First-principles data

Task: estimate the HSE12s result for MgLa3N in Pmmm (-3% biaxial strain in the (010) plane).
Answer: electronic DOS in a window of about ±0.2 eV centered on the Fermi energy 0.891 states/eV per atom, E_strain 11.50 meV per atom and ⟨σ∥⟩ (tension positive) -2.149 GPa

Task: estimate the DFT (LDA) result for CoPt3Ni2Si3 in No. 44 (+1.5% uniaxial strain along [001]).
Answer: electronic DOS in a window of about ±0.2 eV centered on the Fermi energy 0.700 states/eV per atom

Task: estimate the DFT-HSE06 result for VZn5Ag2 in No. 139 (on the lattice of VAu5Ag2).
Answer: electronic DOS in a window of about ±0.2 eV centered on the Fermi energy 0.319 states/eV per atom, spin polarization ratio near the Fermi energy -28.38 % and maximum atom-resolved spin moment 2.236 μB

Q: What does DFT-PBEsol give for a two-dimensional (2D) nanosheet of TiS2?
A: The electronic DOS in a window of about ±0.2 eV centered on the Fermi energy is 0.231 states/eV per atom.

Task: estimate the DFT-PBEsol result for Sr2NiAuAl4 in No. 38 (-3% biaxial strain in the (001) plane).
Answer: electronic DOS in a window of about ±0.2 eV centered on the Fermi energy 0.481 states/eV per atom and ⟨σ∥⟩ (tension positive) -4.970 GPa

Task: estimate the LDA (VWN) result for Pb2CdH6 in No. 139.
Answer: electronic DOS in a window of about ±0.2 eV centered on the Fermi energy 0.118 states/eV per atom

Task: estimate the PBEsol+D3(BJ) result for AuH in No. 186.
Answer: electronic DOS in a window of about ±0.2 eV centered on the Fermi energy 0.143 states/eV per atom

Task: estimate the r2SCAN+rVV10 result for HfFe4Zr in No. 216 (-1% uniaxial strain along [001]).
Answer: electronic DOS in a window of about ±0.2 eV centered on the Fermi energy 0.531 states/eV per atom, spin polarization ratio near the Fermi energy 3.70 %, maximum atom-resolved spin moment 2.443 μB, orbital moment m_orb of the most strongly magnetic element 0.047 μB, E_strain 0.925 meV per atom and axial stress under uniaxial loading (tensile positive) -2.026 GPa

Q: What does DFT-PBEsol give for FeCo2InN in No. 123?
A: The electronic DOS in a window of about ±0.2 eV centered on the Fermi energy is 1.039 states/eV per atom, the spin polarization ratio near the Fermi energy is -37.34 %, the G_VRH is 95.29 GPa, the VRH-averaged elastic modulus E is 246.8 GPa, the elastic modulus C11 is 349.8 GPa and the elastic modulus C12 is 139.2 GPa.

Q: What does DFT-r2SCAN give for Y2Cu2In in No. 127 (+1.6% uniaxial strain along [110])?
A: The electronic DOS in a window of about ±0.2 eV centered on the Fermi energy is 0.741 states/eV per atom, the E_strain is 1.330 meV per atom and the axial stress under uniaxial loading (tensile positive) is 1.249 GPa.

Q: What does DFT-PBEsol give for ErPdAs in No. 216?
A: The electronic DOS in a window of about ±0.2 eV centered on the Fermi energy is 2.728 states/eV per atom, the Fermi velocity averaged over the Fermi surface is 0.634 10⁵ m/s, the spin polarization ratio near the Fermi energy is -91.99 % and the maximum atom-resolved spin moment is 2.637 μB.

Q: What does DFT-PBEsol give for Mo4Cu3 in No. 69 (+1.2% uniaxial strain along [001])?
A: The electronic DOS in a window of about ±0.2 eV centered on the Fermi energy is 0.625 states/eV per atom, the E_strain is 0.882 meV per atom and the axial stress under uniaxial loading (tensile positive) is 1.539 GPa.

Q: What does revTPSS give for Ti2Rh in No. 139 (-1.5% uniaxial strain along [001])?
A: The electronic DOS in a window of about ±0.2 eV centered on the Fermi energy is 0.479 states/eV per atom and the Fermi velocity averaged over the Fermi surface is 4.018 10⁵ m/s.

Q: What does DFT-HSE06 give for ScFeC2 in P4/nmm?
A: The electronic DOS in a window of about ±0.2 eV centered on the Fermi energy is 0.290 states/eV per atom, the spin polarization ratio near the Fermi energy is -44.59 % and the maximum atom-resolved spin moment is 2.840 μB.

Task: estimate the DFT-HSE06 result for MnPtCu2 in P4/mmm.
Answer: electronic DOS in a window of about ±0.2 eV centered on the Fermi energy 0.160 states/eV per atom, spin polarization ratio near the Fermi energy -5.73 % and maximum atom-resolved spin moment 4.348 μB

Task: estimate the AM05 result for Sr2PtPd3Ga4 in No. 115.
Answer: electronic DOS in a window of about ±0.2 eV centered on the Fermi energy 0.577 states/eV per atom